DFT results

- Sc<sub>4</sub>RuRh<sub>2</sub>Sn (R-3m, rhombohedral), V<sub>Sc</sub><sup>×</sup> (11-fold site), 32 atoms per supercell, pure elements as reference: PET-OMAD-S (machine-learned potential) formation energy E<sub>f</sub> 2.02 eV
- BiGaO<sub>3</sub> (001) surface (P2<sub>1</sub>/c, monoclinic), thickness t = 7.5 Å: HISS+SOC calculated minimum direct energy gap 4.564 eV
- MnBiS2 (C2/m): DFT (PBEsol) bulk modulus 83 GPa
- Ge<sub>9</sub>C (Imm2, orthorhombic): r2SCAN meta-GGA density of states within about 0.2 eV of the Fermi energy 0.041 states/eV per atom
- Cu2CdSiS2Te2 (Fmm2), (110) surface, 5.8 Å film: HSEsol calculated minimum direct energy gap 1.758 eV
- half-Heusler ScRhTe: HSE06 hybrid DFT calculated largest gap near E<sub>F</sub> 1.014 eV, calculated HOMO-LUMO gap 1.014 eV
- AcCd<sub>2</sub>BiO<sub>6</sub> (R3, rhombohedral), N<sub>O</sub> (site 1 of 2), sublattice concentration 1/18: DFT (PBEsol) cell spin magnetic moment 1 μ_B, maximum local spin moment 0.613 μ_B
- Pb<sub>2</sub>SeO<sub>4</sub>F<sub>2</sub> (C2/c, monoclinic): TM (remark: doubtful: it includes the strain energy of another functional's geometry) E<sub>f</sub> -1.51 eV/atom
- CsBr3 (R-3m), (11-20) surface, 9.6 Å film: HSE06 hybrid DFT mean NN distance 2.837 Å, film thickness measured between the outermost atomic centers 6.912 Å, minimum nearest-neighbour distance 2.540 Å
- La<sub>2</sub>HfZrO<sub>7</sub> (Imma, orthorhombic), V<sub>O</sub><sup>×</sup> (next to 1 Hf and 1 Zr), 44-site supercell: r2SCAN meta-GGA calculated largest gap near E<sub>F</sub> 3.033 eV, calculated HOMO-LUMO gap 1.141 eV
- CoNi<sub>2</sub>Cu (110) surface (P4/mmm, tetragonal), thickness t = 5.2 Å: HSE06 hybrid DFT calculated band-gap energy 0.00 eV
- WCr<sub>2</sub>, (001)-oriented slab, film thickness ~13 Å: WC (remark: doubtful) density of states within about 0.2 eV of the Fermi energy 0.791 states/eV per atom, near-E<sub>F</sub> spin polarization 14.87 %, maximum local spin moment 2.507 μ_B
- Au<sub>2</sub>CuSn<sub>4</sub> (001) surface (C2/m, monoclinic), thickness t = 17.6 Å: HSE06 hybrid DFT (remark: doubtful: it includes the strain energy of another functional's geometry) γ<sub>surf</sub> 0.55 J m⁻²
- PdRh2S4 (I41/amd): r2SCAN+rVV10 density of states within about 0.4 eV of the Fermi energy 0.572 states/eV per atom
- Ti2Ir (I4/mmm): DFT (PBEsol) θ<sub>D</sub>^el 421.1 K
- Sc<sub>2</sub>In<sub>3</sub>AlN<sub>6</sub> (Pmm2, orthorhombic), O<sub>N</sub> (site 4 of 6), sublattice concentration 1/12: r2SCAN+D3(BJ)-ATM substitution energy -1.83 eV